Simulation summary

Li4Ni3AlO8 in R-3m by PBE+U → net spin moment 0.2 μ_B/atom
Y3CrB7 in Cmcm by DFT (PBE) → net spin moment 0.1 μ_B/atom
K2IrF6 (potassium hexafluoroiridate(IV)) in P-3m1 by r2SCAN meta-GGA → net spin moment 0.1 μ_B/atom
MnTiCl6, nanosheet by DFT (PBE) → net spin moment 0.6 μ_B/atom
Li2CoNiO4 in P-3m1 by DFT (PBE) → net spin moment 0.1 μ_B/atom
EuGa2S2Se2 in Pm, +3% (001) biaxial strain, out-of-plane dimension fixed by DFT (PBE) → net spin moment 1.0 μ_B/atom
CaCoF4 in C2/c by r2SCAN meta-GGA → net spin moment 0.0 μ_B/atom
MgCd2Mn3Te6 in P4/mmm, at a pressure of 3 GPa by DFT-LDA → net spin moment 1.1 μ_B/atom